Computed values

Q: What does DFT (PBEsol) give for scheelite-type barium molybdate(VI) (I4<sub>1</sub>/a, no. 88) (uniaxial [100] strain of +3%)?
A: The hole mass (harmonic mean over directions) is 2.901 m_e, the energy relative to the unstrained cell is 2.186 meV/atom and the uniaxial stress, positive in tension is 1.548 GPa.

Q: What does r²SCAN+D3(BJ) give for C<sub>6</sub>H<sub>8</sub>Br<sub>4</sub>Hg<sub>2</sub>N<sub>2</sub> (P-1, no. 2)?
A: The hole mass (harmonic mean over directions) is 1.214 m_e, the shear modulus (Hill average) is 5.02 GPa, the Young's modulus (Hill average) is 13.16 GPa and the Poisson's ratio (Hill average) is 0.310.